weissbergite (thallium antimony sulfide) (P$\bar{1}$, no. 2); r2SCAN+rVV10 and r2SCAN; wavenumber of the most intense infrared band 107 1/cm; integrated IR intensity (strongest peak) 686 km/mol; sum of infrared (IR) band intensities 2067 km/mol; highest infrared-active longitudinal optical mode frequency 350 1/cm
Cs3(NH3)4F3 (I-43d); r2SCAN meta-GGA; powder SHG coefficient 0.31 pm/V; largest second-harmonic generation d coefficient for all-parallel polarisations 0.42 pm/V; index of refraction (n) 1.528; Miller's delta 0.129 pm/V